First-principles data

Within a mean-field microkinetic model on optB88-vdW//rev-vdW-DF2 (worse than guessing on published processes), thermal ALD of Ir on Ir(111) from Ir(EtCp)(cod), then H2O (doses: 10 Pa for 2 s then 100 Pa for 10 s, with 5 s purges, cod: 1,5-cyclooctadiene) (remark: this model missed its lab check; the model has no sink for the precursor's carbon, so any that stays limits growth; no growth of Ir, with solid C favoured; that may be false, as this functional puts deposition too far uphill; not yet steady) is found to have a net Ir GPC at 100 °C of 0.0062 atoms/nm².